CuFe<sub>4</sub>O<sub>8</sub>Zn (space group Cm, monoclinic) by r2SCAN+U → formation energy -1.55 eV/atom
Os<sub>6</sub>Pt<sub>2</sub>Sc<sub>5</sub>Ta<sub>5</sub> (space group P4mm, tetragonal) by DFT (r2SCAN) → formation energy -0.70 eV/atom
RhOCl2 (space group P42/mcm) by r2SCAN+rVV10 → formation energy -0.67 eV/atom
Cl<sub>3</sub>LaY (space group C2/m, monoclinic) by HSEsol → formation energy -2.12 eV/atom
NiO<sub>9</sub>P<sub>3</sub> (space group P1, triclinic) by DFT (r2SCAN) → formation energy -2.01 eV/atom
K2ThO3 (space group P63/mcm) by DFT (r2SCAN) → formation energy -2.67 eV/atom
calcite-type TiBO3 (space group R-3c) by DFT (r2SCAN) → formation energy -2.84 eV/atom
Br<sub>2</sub>P<sub>2</sub>S<sub>6</sub> (space group Aea2, orthorhombic) by r2SCAN+D4 → formation energy -0.19 eV/atom
Co<sub>3</sub>CrH<sub>4</sub>O<sub>8</sub> (space group P-1, triclinic) by r2SCAN+rVV10 → formation energy -1.39 eV/atom
Br<sub>5</sub>IMoY (space group F222, orthorhombic) by DFT (r2SCAN) → formation energy -1.38 eV/atom
I<sub>8</sub>PtTe (space group P2, monoclinic) by optB86b-vdW → formation energy -0.10 eV/atom
(C<sub>4</sub>H<sub>4</sub>N<sub>2</sub>)(C<sub>2</sub>Cl<sub>2</sub>) (space group Pmmm, orthorhombic) by r2SCAN+D4 → formation energy 0.25 eV/atom
BiClMnSe<sub>2</sub> (space group C2/m, monoclinic) by r2SCAN+rVV10 → formation energy -0.89 eV/atom
NaOTl (space group P3m1, trigonal) by DFT (r2SCAN) → formation energy -1.10 eV/atom
AgCl<sub>6</sub>Cs<sub>2</sub>Na (space group I4/mmm, tetragonal) by HSEsol → formation energy -1.36 eV/atom
CaZrO2 (space group P63/mmc) by r2SCANh → formation energy -2.98 eV/atom
Th3Ir2AuGa3 (space group P-62m) by DFT (r2SCAN) → formation energy -0.91 eV/atom
LiLaAs (space group P63/mmc) by DFT (r2SCAN) → formation energy -1.20 eV/atom
Cs2AuAs (space group Fm-3m) by DFT (PBE) → formation energy 0.04 eV/atom
Al<sub>2</sub>Hf<sub>3</sub>Pt<sub>3</sub> (space group P6<sub>3</sub>/mcm, hexagonal) by DFT (r2SCAN) → formation energy -1.10 eV/atom
CrF<sub>6</sub>Fe (space group R-3, rhombohedral) by r2SCAN+rVV10 → formation energy -2.89 eV/atom
Be<sub>2</sub>Cr (space group P6<sub>3</sub>/mmc, hexagonal) by DFT (r2SCAN) → formation energy -0.27 eV/atom
BrI<sub>3</sub>Nb (space group P2<sub>1</sub>/c, monoclinic) by r2SCAN+rVV10 → formation energy -0.67 eV/atom
GaNiRhZn (space group I-4m2, tetragonal) by DFT (r2SCAN) → formation energy -0.49 eV/atom